Calculated properties

Formula	Space group	System	Method	Remark	Result
ScHf4Rh5	P4/mmm	(101) surface, 12.6 Å film	DFT-r2SCAN	-	mean nearest-neighbour distance 2.686 Å; geometric slab thickness excluding atomic radii 12.15 Å; minimum interatomic distance 2.585 Å
Na2BeGeCl6	R3	-	DFT-PBEsol	-	V/N 25 Å^3/atom
MgGa	P-6m2	(11-20) facet, d_slab = 6.3 Å	DFT-r2SCAN	-	E_surf 0.7 J m-2
Ge7C	Pm	Ge-site Al (site 3 of 7), site fraction 1/28	SevenNet-l3i5 (machine-learned potential)	-	ΔE_sub -0.3 eV
Y5Zn2Bi	I4/mcm	neutral Zn-site vacancy, periodic cell with 32 atoms	DFT-PBEsol	-	mean density of states in a window of roughly ±0.4 eV centred on EF 1.006 states/eV per atom
NbWSiC3	P3m1	neutral Nb-on-Si antisite, 24-atom cell	DFT-r2SCAN	doubtful: the average over energy may be far from the value at the Fermi level itself, and can even change the other way	mean density of states in a window of roughly ±0.4 eV centred on EF 0.383 states/eV per atom
Mo	-	film, in (001) orientation,, with a thickness of about 8 Å	DFT-PBEsol	-	mean density of states in a window of roughly ±0.2 eV centred on EF 0.895 states/eV per atom
Mo2C	Pnnm	-	DFT-PBEsol	doubtful: the average over energy may be far from the value at the Fermi level itself, and can even change the other way	mean density of states in a window of roughly ±0.4 eV centred on EF 0.579 states/eV per atom
Ba2Ca2SbBiS	I4mm	(100) surface, 13.0 Å film	DFT-r2SCAN	-	theoretical E_gap 0.0 eV
Mn3B2O6	Pnnm	F substituting for O (site 2 of 2), 1 in 24	r2SCAN+rVV10	not the ground state; doubtful: it includes the strain energy of another functional's geometry	ΔE_sub 1.9 eV
Pt5SSe8Te	P3m1	-	optB88-vdW	-	mean density of states in a window of roughly ±0.4 eV centred on EF 0.273 states/eV per atom
Sr4GaBi	C2/c	(001) facet, d_slab = 12.3 Å	DFT-PBEsol	-	E_surf 0.5 J m-2
Cs2AgCuCl6	I4/mmm	-	SevenNet-l3i5 (machine-learned potential)	-	Voigt–Reuss–Hill shear modulus 6.42 GPa; polycrystalline Young's modulus (Hill) 16.74 GPa; elastic tensor component C11 29.97 GPa; elastic tensor component C12 11.77 GPa; elastic tensor component C13 6.59 GPa; elastic tensor component C33 21.82 GPa
Fe3PtPd2	Pmmm	(110) facet, d_slab = 4.3 Å	BEEF-vdW	-	E_vac − EF 5.0 eV
SrCaCo4Ga3B	C2	-	DFT-PBEsol	-	V/N 16 Å^3/atom
Fe2ZnAl	I4/mmm	Zn-site Hg, site fraction 1/9	DFT-PBEsol	-	lattice constant a 3.638 Å; lattice constant c 7.451 Å; average distance from the dopant site to its 12 nearest neighbors 2.657 Å; atomic volume change ΔΩ/Ω0 1.728 %
CrAlF6	R-3	-	optB88-vdW	-	theoretical maximum gap around the Fermi energy 2.169 eV; theoretical highest occupied to lowest unoccupied eigenvalue gap 2.169 eV
CdHgZn2Se4	Pmm2	-	DFT-r2SCAN	-	lattice constant a 4.153 Å; lattice constant b 8.299 Å; lattice constant c 5.982 Å
FeNi5	Cmmm	(010) facet, d_slab = 15.6 Å	DFT (LDA)	-	magnetic moment per atom 1.0 μ_B/atom
YScAg4	Cmmm	neutral Ag-site vacancy (next to 5 Ag, 2 Sc and 3 Y), vs. pure elements, 36 atoms/cell	PET-OMAD-S (machine-learned potential)	-	E_f 1.2 eV
NaMoO2	P-1	neutral Na-site vacancy (site 1 of 2), vs. pure elements, 32 atoms/cell	DFT-r2SCAN	-	E_f 1.1 eV
Ga4Al2P5As	P3m1	Zn substituting for Al (next to 3 As and 1 P), 1 in 6	DFT-PBEsol	-	theoretical maximum gap around the Fermi energy 0.864 eV; theoretical highest occupied to lowest unoccupied eigenvalue gap 0.000 eV
Rh3Sn	P6_3/mmc	neutral Sn-on-Rh antisite, 24-atom supercell, Sn-rich conditions	SCAN	doubtful: it includes the strain energy of another functional's geometry	E_f -0.3 eV
TaW3Mo4	Immm	(010) surface, 6.7 Å film	HISS	-	mean density of states in a window of roughly ±0.2 eV centred on EF 0.645 states/eV per atom
Cd3Se2S	F222	-	DFT-PBEsol	doubtful: it relaxed to a cell whose proportions differ from the given one's by over 8%	Voigt–Reuss–Hill shear modulus 15.99 GPa; polycrystalline Young's modulus (Hill) 43.76 GPa; ν (Hill average) 0.368; longitudinal acoustic velocity (polycrystalline average) 3.770 km s⁻¹; polycrystalline shear wave velocity 1.722 km s⁻¹; Debye characteristic temperature from elastic data 192.5 K
AuAgSb	F-43m	(110) surface, 13.6 Å film	HSEsol	-	mean density of states in a window of roughly ±0.2 eV centred on EF 0.343 states/eV per atom
Bi4SnSiO10	Cm	-	SevenNet-0+D3(BJ) (machine-learned potential)	doubtful: the cell and its end members may not have kept one structure	mixing energy relative to Bi2SiO5 and Bi2SnO5 in the Cmc21 structure 4.839 meV/atom
W2RuIr	C2/m	-	MS-B86bl	doubtful: it includes the strain energy of another functional's geometry	ΔEf -0.1 eV atom⁻¹
BaSb2AlGaO7	R3	-	DFT-PBEsol	-	ΔEf -2.2 eV atom⁻¹
LaNiSnSi	Cmcm	(001) facet, d_slab = 4.3 Å	PBEsol+DMFT	-	max. long-lived d moment (PM state) 0.107 μB; maximum equal-time d-shell moment 0.993 μB; m*/m_band 1.101
Sc5SnBi4	I4/m	Bi-site As, site fraction 1/12	DFT-HSE06	-	mean density of states in a window of roughly ±0.4 eV centred on EF 0.240 states/eV per atom
LiSrSb	P4/nmm	-	HSE12	-	B0 36 GPa